First-principles data

Q: What does HSE06 give for Ag2CdSeSiTe3 (space group Aem2, orthorhombic) (Cm order with 42% unlike pairs)?
A: The energy relative to the Cm order with 50% unlike pairs is 0.669 meV/atom.

Q: What does PET-MAD-S 1.6 (machine-learned potential) give for S3SeSn4 (space group Pm, monoclinic) (remark: doubtful: it includes the strain energy of another functional's geometry)?
A: The energy relative to the Cm order with 50% unlike pairs is 1.086 meV/atom.

Q: What does AM05 give for AsBaBiMg2 (space group Cm, monoclinic) (Cm order with 61% unlike pairs) (remark: doubtful: it includes the strain energy of another functional's geometry)?
A: The energy relative to the Cm order with 50% unlike pairs is -8.390 meV/atom.

Q: What does PBEsol+D3(BJ) give for In4S2SeTe (space group P1, triclinic) (remark: doubtful: it includes the strain energy of another functional's geometry)?
A: The energy relative to the Cm order with 50% unlike pairs is -2.491 meV/atom.

Task: estimate the GAM result for C3GeSi2 (space group Cm, monoclinic) (remark: doubtful: it includes the strain energy of another functional's geometry).
Answer: energy relative to the Cm order with 50% unlike pairs 11.92 meV/atom

Q: What does PBEsol give for Ag2MgSeSnTe3 (space group Ama2, orthorhombic)?
A: The energy relative to the Cm order with 50% unlike pairs is 4.050 meV/atom.

Q: What does HSE06 give for intermetallic Ti4CoNi3 (space group Cm, monoclinic) (Cm order with 25% unlike pairs) (remark: doubtful: it includes the strain energy of another functional's geometry)?
A: The energy relative to the Cm order with 50% unlike pairs is -11.17 meV/atom.

Task: estimate the optB88-vdW result for SSe3Sn2 (space group C2/m, monoclinic) (C2/m order with 39% unlike pairs) (remark: doubtful: it includes the strain energy of another functional's geometry).
Answer: energy relative to the Cm order with 50% unlike pairs -0.468 meV/atom

Task: estimate the PBEsol result for Cu2GeSeTe3Zn (space group Amm2, orthorhombic) (Cm order with 42% unlike pairs).
Answer: energy relative to the Cm order with 50% unlike pairs 7.844 meV/atom

Task: estimate the PBEsol result for Ag2GeHgSeTe3 (space group Aem2, orthorhombic) (Cm order with 42% unlike pairs).
Answer: energy relative to the Cm order with 50% unlike pairs 0.935 meV/atom

Q: What does GFN1-xTB (tight binding) give for the gallium aluminum arsenide Ga3Al5As8 (space group P1, triclinic)?
A: The energy relative to the Cm order with 50% unlike pairs is -1.487 meV/atom.